## Al_N in an MIM capacitor (orthorhombic Hf0.5Zr0.5O2 insulator, TiN(111) electrodes), site in the electrode's interface layer (interface 1), CN(Ti) = 6, 6.3×10¹³ cm⁻²
HSE06 results
remark: one site in one model; the defect moves or rebonds away from this site; includes another atom's leaving its site; includes a wider rearrangement of the stack; the oxide holds a little charge at the Fermi level; includes a false magnetism of the electrode; only its sign was checked against measurements
ΔΦB,n (> 0 when the effective work function increases): -0.02 eV

## gas-phase reaction Mn(SiH3)(CO)5 → Mn(CO)5 + SiH3
PBE0-D3(BJ) results
Mn-Si bond length to the leaving ligand in the reactant: 2.423 angstrom
total bond order to the leaving ligand (Wiberg-Mayer analysis): 0.47
relaxed bond stiffness (inverse compliance) of the bond being cleaved: 127 N/m
Σq_Bader over the atoms of the leaving ligand, reactant state: 0.05 e
electronic dissociation energy with fragments kept at their geometries in the reactant: 264 kJ/mol

## amorphous InGaZnO4, O atom (bonded to 2 In and 1 Ga; 2.61 Å from the defect) at interstitial H (charge -1; as H on metal; nearest metals Ga at 1.6 Å, In at 2.1 Å, In at 2.7 Å, Zn at 3.3 Å and In at 3.4 Å)
r2SCAN results
remark: such values missed their lab check; a learned potential made the glass; usually not the lowest form at this charge
electric quadrupole coupling constant C_Q of the O-17 nucleus: 4.11 MHz
EFG asymmetry parameter η: 0.54

## hydroxylated β-Ga2O3(010), with 5.8 terminal OH and 5.8 bridging OH per nm², reaction O-H* + Zr(NMe2)4 → O-Zr(NMe2)3* + HNMe2 (first ligand exchange), 1.37 nm² cell
ωB97M-V//r2SCAN+rVV10 results
remark: r2SCAN+rVV10 missed its lab check on barriers; a barrierless path may exist; other bonds change too
Ea (relative to the path's starting point): 0.19 eV
saddle-point energy relative to the separated reactants: -1.83 eV
Eb,rev referenced to the adsorbed products: 0.99 eV
overall activation energy, largest rise from any state to a later one, with desorption included: 1.00 eV

## Cl/Ge(111), reaction SiH3(g) + Cl* → SiH3Cl(g) (abstraction by a radical) at a surface Ge atom, in-plane supercell area 1.25 nm²
HSE06-D3(BJ)//r2SCAN+rVV10 with a ωB97M-V cluster correction results
remark: r2SCAN+rVV10 missed its lab check on barriers
ΔE‡ (from the adsorbed state): 0.21 eV
saddle-point energy relative to the separated reactants: 0.03 eV

## ζ-diniobium pentoxide
rev-vdW-DF2 results
remark: not checked against measurements; has imaginary modes
harmonic formation enthalpy at 298 K relative to solid Nb and gaseous O2 at 1 bar: -2.786 eV/atom

## bare W(110), C atom (bonded to 3 H and C; one of 3 alike) of intact adsorbed (2,4-dimethylpentadienyl)(ethylcyclopentadienyl)ruthenium, coverage 0.88 per nm²
r2SCAN on r2SCAN+rVV10 geometries results
remark: partly dissociated, with a bond stretched by over 18%
Bader effective charge of carbon in the ground state: 0.06 e
Bader charge on core-ionised C, counting the hole's positive charge: -1.11 e
ΔN_Bader of the adsorbate (core-hole state minus ground state, overestimates charge transfer): 0.67
initial-state ΔBE(C 1s) range across like atoms (max − min): 0.45 eV

## La–Ga co-doped polar o-phase Hf0.5Zr0.5O2 (Pca2_1) with La on 6.25% and Ga on 6.25% of cation sites, compensated by vacancies on 3.12% of O sites, zero stress, one Hf14Zr14La2Ga2O62 special quasirandom structure (SQS)
PBEsol results
direction-averaged clamped-strain static permittivity: 24.4
clamped static relative permittivity along a (long axis): 22.5
εb at fixed strain (static): 24.7
static dielectric constant parallel to the polarization axis c at constant strain: 26.1

## body-centered cubic molybdenum, substitutional Ga atom
PBEsol results
remark: this method missed its lab check
triply degenerate eigenvalue of the elastic dipole tensor (> 0 for dilatation of the crystal): -2.3 eV

## the gas-phase dissociative ionization e⁻ + tBuNHNH2 → CH3C(CH2)(CH3)NHNH2 + H⁺ + 2 e⁻, parent molecule: tert-butylhydrazine
ωB97M-V//ωB97X-D3(BJ) results
0 K thermochemical limit for the reaction: 17.77 eV

## amorphous In-Ga oxide (In:Ga = 1:5), O atom (bonded to 3 Ga at 1.88 to 1.89 Å), defect-free, quenched sample 1
r2SCAN results
remark: such values missed their lab check; a learned potential made the glass
electric quadrupole coupling constant C_Q of the O-17 nucleus: 5.57 MHz
EFG asymmetry parameter η: 0.14

## CaF2-type nickel disilicide, In incorporated on the Ni sublattice
r2SCAN results
remark: not checked against measurements
relaxation volume ΔV_rel: 27.0 Å3
biaxial strain coefficient of the formation energy, (001) plane, tensile strain positive: -167 meV/%
strain derivative of the defect formation energy under uniaxial tension along [100]: -49 meV/%

## amorphous Ga-Zn oxide (Ga:Zn = 2:1), Ga atom (with a share of the trapped electrons; neighbours O at 1.88, 1.89 and 1.92 Å; nearest metal Ga at 2.41 Å; 4.38 Å from the defect) at interstitial H (charge -1; as a hydroxyl; nearest metals Ga at 2.5 Å, Ga at 2.5 Å, Zn at 2.9 Å, Ga at 3.0 Å and Ga at 3.2 Å)
r2SCAN results
remark: not checked against measurements; a learned potential made the glass; metals trap two of the electrons, and in HSE06 such forms are almost never as stable as charge +1; includes a lasting rearrangement of the glass; without the cell's charged background, about 0.2 eV higher per unit of positive charge; with the core hole its sign may differ
initial-state ΔBE(Ga 1s) vs. the Ga mean in the defect-free film: -0.30 eV
Ga 1s binding energy shift in the initial-state approximation, relative to the same atom without the defect: -0.60 eV

## diamond cubic elemental silicon (Fd-3m, #227), substitutional Cu atom, charge 0, spin 1/2, about Cs symmetry, nucleus: Si with 4 Si at 2.34 to 2.36 Å, 2.34 Å from the atom with the most spin, mean of 2 alike
DD-PBE0 on HSE06 geometries results
remark: not the lowest state that a search found; not HSE06's ground state; may be spin-contaminated; sensitive to the k-mesh
net spin within the atom's Voronoi cell: 0.034 electrons

## AlH2(CH2CHCH2)* → AlH(CH2CHCH2)* + H* on Al/Ni-terminated NiAl(110)
RPBE//rev-vdW-DF2 results
remark: this method puts whole depositions too far uphill
ΔE of reaction with adsorbates at infinite separation: -0.21 eV

## the 180° domain wall on (10-10) in wurtzite InN, the zigzag inversion boundary IDB*, at -2% biaxial strain across the polar axis
LDA on r2SCAN+rVV10 geometries results
remark: not checked against measurements; one structure has almost no gap
domain wall formation energy per unit area: 254.1 mJ/m²
domain-wall migration barrier per unit area: 477.0 mJ/m²

## dissociative electron attachment to gas-phase C7F8 producing C6F5⁻ and CF3, parent molecule: octafluorotoluene
r2SCAN-D4//ωB97X-D3(BJ) results
remark: not checked against measurements
0 K thermochemical limit for the reaction: 1.30 eV

## 3C-SiC (F-43m) containing 1.8×10²¹ cm⁻³ of substitutional Al_Si (3.7% of the Si sublattice), periodically repeated neutral dopants, lattice constants fixed at the undoped r2SCAN values
r2SCAN results
remark: not checked against measurements
mean linear eigenstrain of the cell: 0.209 %
Δa/a per unit doping concentration: 1.16 Å3
calculated lattice-strain component of ΔEg upon doping: 0.004 eV

## MeOH adsorbed on bare monoclinic HfO2(-111), adsorbed without dissociation, 0.76/nm²
ωB97M-V//r2SCAN+rVV10 results
adsorption energy (negative if bound): -1.52 eV

## surface reaction Al(N(CH3)2)2(ads) + TaCl5(ads) → Al(N(CH3)2)2Cl(ads) + TaCl4(ads) on Al-terminated Al3Ta(110)
rev-vdW-DF2 results
remark: this method puts whole depositions too far uphill; the program warned about an electronic state
ΔE of reaction with adsorbates at infinite separation: -1.60 eV

## Cu in place of one Co atom 3.8 Å below the Si-terminated CoSi2(111) surface
rev-vdW-DF2 results
remark: this method missed its lab check on pure metals; the thin clean slab is slightly more stable with its upper planes slid
Cu-on-Co substitutional formation energy E_form with chemical potentials from the elemental solids (Co ferromagnetic): 1.39 eV

## a-SiO2 with 4.1 Si-CH3 groups/nm², etch step (*O)3Si(CH3) + H2O(g) → (*O)2Si(CH3)(OH) + *OH (H2O breaking the Si-O back bond), initial coordination shell of the reacting Si: 3 O at 1.62, 1.64 and 1.67 Å plus 1 C at 1.85 Å, scissile bond 1.62 Å, supercell area 1.45 nm²
HSE06-D3(BJ)//r2SCAN+rVV10 with a CCSD(T) cluster correction results
remark: not checked against measurements; may include the release of crowding strain; one patch of a glass that a learned potential made; one site of one small amorphous model
ΔE_rxn from isolated reactants to product: 0.37 eV

## Ge–H bond cleavage in the germanium cluster model GeH2(GeH3)-H by OH⁻ in aqueous solution, reactants plus 3 explicit H2O, etchant conc. 1 M, direct non-adduct route
DLPNO-CCSD(T)/CBS//B3LYP-D4 plus ωB97M-V/SMD solvation results
remark: this method missed its lab check; the change with temperature is unreliable; rough, as its top isn't a saddle; ωB97M-V's barriers for Ge and SiGe are far above those from measured etch rates
lg(k/s⁻¹) per bond from Eyring theory at 80 °C and c(etchant) = 1 mol/L: -9.0

## gas-phase reaction GeF4(thf) → GeF4 + THF, thf: tetrahydrofuran
a collision-limit estimate on ωB97M-V//PBE0-D3(BJ) results
remark: not checked against measurements
log10 of the upper limit to the high-pressure-limit rate constant (s⁻¹) at 200 °C: 11.5
log10 of the upper limit to the high-pressure-limit rate constant (s⁻¹) at 300 °C: 12.6